When N on O's site in amorphous In-Zn oxide (In:Zn = 1:1) is calculated with HISS (remark: a learned potential made the glass; not checked against measurements, and a related check on crystals missed), the standard deviation of the (+1/-1) charge transition level over sites is 0.31 eV and the site-to-site spread (1σ) in the (+1/-1) defect level position above E_v is 0.35 eV. We ran DFT-PBEsol on wurtzite AlN with Mg on 16.7% of the cation sites and Ta on 8.33% of the cation sites ((0001) film at +1% biaxial strain, one quasi-random Al36Mg8Ta4N48 cell, uniform polarization reversal through the layered hexagonal structure) (remark: the same calculation in r2SCAN+rVV10 missed its lab check; real films switch at far lower fields) and found that its forward intrinsic coercive field (maximum-slope estimate from the switching path) is 22.1 MV/cm and its intrinsic coercive field from the maximum slope of the switching path, backward is 20.6 MV/cm.